| Compound | System | Theory | Remark | Stored energy E_stored of the relaxed displacement damage from a primary knock-on atom of 29.7 eV [eV] |
|---|---|---|---|---|
| disilicon dinitride oxide | N PKA, sinoite-type, a > b > c, coordinated by 3 Si, 200-atom cell, T = 0 K, initial velocity along [0.71 -0.33 1], 32° from a bond vector toward a neighbor, aimed to miss the Si atom 1.4 Å ahead by 0.9 Å | r2SCAN molecular dynamics | not checked against measurements | 9.92 |